First-principles data

1. aqueous [SnF2(H2O)4]²⁺, octahedral, singlet: B3LYP-D4/C-PCM with no outer waters r(Sn–F) 1.942 Å, length of the shortest Sn–OH₂ bond 2.128 Å, longest Sn–water bond distance 2.133 Å